Simulation summary

At the AM05 level, La3Pt2CuIn3 (P-62m) (remark: doubtful: it includes the strain energy of another functional's geometry) shows a formation enthalpy of -0.78 eV atom⁻¹.
At the r²SCAN+rVV10 level, an Ag dopant on an Au site in La2Ni4AuSb3 (P-4m2) (1 out of 4) shows a near-Fermi-level density of states (DOS, window half-width ≈ 0.4 eV) of 0.538 states/eV per atom.
According to GGA-PBEsol, Mg5Sc3 (1 0 0) (I4/mmm) (7.5 Å thick layer) has a work function of 3.84 eV.
According to r²SCAN, a Sr dopant on a Ba site (site 1 of 2) in barium dibromide (BaBr2) (P31m) (1 out of 9) has a lattice parameter along the a axis of 8.525 Å, a length of lattice vector c of 4.818 Å, an average distance from the dopant site to its 9 nearest neighbors of 3.272 Å and a relative variation of the volume per atom of -1.579 %.
In experiments on bulk BaAl2S4 (cubic, Pa-3), the band gap is 4.1 eV. According to LDA, the (1 0 0) surface of barium aluminum sulfide (BaAl2S4) (I422) (11.5 Å thick layer) has a calculated direct band gap of 3.133 eV.
At the PET-OMat-S (machine-learned potential) level, Y4SiPTeSe (P2/m) shows a compression modulus of 68 GPa.
According to PET-OMat-S+D3(BJ) (machine-learned potential), InGa5TeSe5 (Cm) has a formation enthalpy of -0.49 eV atom⁻¹.
At the GGA-PBEsol level, TiTaWAl (1 1 0) (F-43m) (4.5 Å thick layer) shows an E_surf of 2.45 J m⁻².
At the r²SCAN level, a Co dopant on a Pt site (next to 8 Ni and 4 Pt) in Pt3Ni5 (Cmmm) (1 out of 12) shows a substitution energy of 0.02 eV.
According to LDA, BeZnS2 (0 1 0) (Pmn2_1) (14.5 Å thick layer) has a VBM depth below vacuum of 6.24 eV.
At the GGA-PBEsol level, Zr8Zn4InGa3 (Immm) shows an average volume per atom of 18.3 Å3/atom.
According to mTASK, Fe3Pt2Pd (P2/m) has a near-Fermi-level density of states (DOS, window half-width ≈ 0.2 eV) of 0.527 states/eV per atom, a spin polarization around the Fermi energy of -56.60 % and a highest spin magnetic moment among all atomic sites of 3.395 μB.
At the rVV10 level, ZrSnS4 (Cm) shows a formation enthalpy of -1.03 eV atom⁻¹.
According to HSE, a neutral Se vacancy (site 5 of 8) in SnGe7Se8 (Pm) (32-atom cell) has a calculated widest band gap in the vicinity of the Fermi level of 0.780 eV and a calculated E_LUMO − E_HOMO of 0.780 eV.
According to GGA-PBEsol, Ag substituting for Mg in Mg4YPt2 (P42/mnm) (1 in 32) has a near-Fermi-level density of states (DOS, window half-width ≈ 0.4 eV) of 0.515 states/eV per atom.
According to r²SCAN+SOC, ZnWN2 (P6_3/mmc) has an electron effective mass of 0.46 m_0.
According to r²SCAN, TiV (0 0 1) (P4/nmm) (12.9 Å thick layer) has a work function of 3.41 eV.
At the DD-RSH-CAM level, neutral antisite Rb on the Ag sublattice in Rb5AgSb2 (R-3m) (supercell of 32 atoms) (remark: doubtful) shows a calculated widest band gap in the vicinity of the Fermi level of 1.110 eV.
At the r²SCAN+SOC level, a neutral H interstitial in V3W (Fm-3m) (32-atom supercell, W-rich conditions) (remark: doubtful: it includes the strain energy of another functional's geometry) shows an E_form of -0.25 eV.
At the LDA level, CoS2Cl2 (C2/m) (remark: doubtful: it includes the strain energy of another functional's geometry) shows a formation enthalpy of -0.70 eV atom⁻¹.
According to GGA-PBEsol, a Ru dopant on an Ir site (next to 12 Ir) in NbIr7 (Fm-3m) (1 out of 28) has a near-Fermi-level density of states (DOS, window half-width ≈ 0.4 eV) of 0.736 states/eV per atom.
According to HSE, NbNi4P2 (0 0 1) (P4_2/mnm) (7.0 Å thick layer) has a work function of 4.75 eV.
At the r²SCAN level, Fe4Ni (0001) (R-3m) (10.0 Å thick layer) shows a work function of 4.76 eV.
According to r²SCAN+rVV10, a Sn dopant on a Rh site in L12 TaRh3 (Pm-3m) (1 out of 24) has a near-Fermi-level density of states (DOS, window half-width ≈ 0.4 eV) of 0.517 states/eV per atom.
According to r²SCAN+rVV10, MoBr3 (Pmmn) has a highest spin magnetic moment among all atomic sites of 2.111 μB.
According to HSE, a N dopant on a C site in Ge5Si2C (Cmm2) (1 out of 4) has a near-Fermi-level density of states (DOS, window half-width ≈ 0.4 eV) of 0.091 states/eV per atom.
According to r²SCAN, the (100) surface of MgPbSe2 (C2/m) (4.0 Å film) has an EA of 2.47 eV.
At the MACE-MPA-0 (machine-learned potential) level, ZnGe2O5 (C2/c) shows a compression modulus of 143 GPa.
According to HSE, Pt5Cu (P4/mmm) (remark: doubtful: it includes the strain energy of another functional's geometry) has a formation enthalpy of -0.07 eV atom⁻¹.
According to r²SCAN, TaTi3P4 (C2) has a formation enthalpy of -1.07 eV atom⁻¹.
At the r²SCAN-L level, Ca2IrPdZn (1 0 0) (Imm2) (8.3 Å thick layer) (remark: doubtful) shows a near-Fermi-level density of states (DOS, window half-width ≈ 0.2 eV) of 0.410 states/eV per atom.
According to WC, the (010) surface of BaPd2SnSb (P21/m) (4.7 Å film) has a work function of 3.35 eV.